First-principles data

Calculations on Mg₂Rh₃In in Cmmm, no. 65 with PET-OMat-S (machine-learned potential) (remark: without LO-TO splitting) yield a highest zone-center phonon frequency of 293 cm⁻¹.
With MACE-MPA-0 (machine-learned potential), we obtain for CoNi2Al4 in R-3m (remark: without LO-TO splitting) a highest zone-center phonon frequency of 342 cm⁻¹.
With PBEsol, we obtain for Ca₂NF in Fd3̄m, no. 227 (remark: without LO-TO splitting) a highest zone-center phonon frequency of 525 cm⁻¹.
Calculations on MgZrPdCu in F-43m with PET-OMat-S (machine-learned potential) (remark: without LO-TO splitting) yield a highest zone-center phonon frequency of 256 cm⁻¹.